Calculated properties

CaFe2O4-type BaGd₂O₄ by HSE => formation energy -3.3 eV per atom
triclinic OsNb₈Mo₃O₃₂ in P1, #1 by r²SCAN => formation energy -2.5 eV per atom